Calculated properties

YW2MoO8 (P2/c) by r2SCAN+U => formation energy -2.49 eV per atom
BaLaNi2As2 (P-3m1) by r2SCAN => interband ε2 (3 eV) 6.8, interband ε2 (5 eV) 6.7
RbTl3I4 (Cmmm) by r2SCAN+rVV10 => formation energy -0.95 eV per atom
CaY2PdO6 (P21/c) by r2SCAN => hole mass (at 7° from the normal to the bc plane) 1.6 m_e, hole mass (along b) 2.2 m_e, hole mass (at 7° from c) 2.5 m_e
Cs3Ge2Br3Cl4 (Imm2) by r2SCAN+rVV10 => hole mass (along a) 0.10 m_e, hole mass (along c) 0.28 m_e
Cu4TeSe5 (Pmmn) by r2SCAN => plasma frequency 2.91 eV, rms Fermi velocity 3.28 ×10⁵ m/s, resistivity times mean free path 20.0 ×10⁻¹⁶ Ω m², lowest plasma frequency 2.89 eV, highest plasma frequency 2.93 eV, resistivity times mean free path along best axis 19.3 ×10⁻¹⁶ Ω m²
Ag5MnCl12 (C2/m) by r2SCAN+rVV10 => formation energy -0.74 eV per atom
Sr7Y6SeF30 (R-3) by r2SCAN => electrons per atom (filled shells, Y 4d) 1.0, band centre from the valence band top (filled shells, Y 4d) -4.79 eV, electrons per atom (filled shells, Se 4p) 4.8, band centre from the valence band top (filled shells, Se 4p) -0.13 eV, electrons per atom (filled shells, F 2p) 5.7, band centre from the valence band top (filled shells, F 2p) -4.17 eV